DFT-PBE run on SrHfTaNbO8 in Cm (remark: doubtful: it includes the strain energy of another functional's geometry) finished: SrHfTa₂O₈–SrHfNb₂O₈ mixing energy (Cm endmembers as reference) = -12.12 meV atom⁻¹